Computed values

Formula  Case  Functional  Ionization energy [eV]  experimental value
GaAs (gallium(III) arsenide)  (110) facet, 10.2 Å film  DFT-PBE  4.94  ionisation energy = 5.56 eV (single crystal, (110) face, cleaved surface, photoelectric yield)
PtSe2  sheet  DFT-PBEsol  5.73  -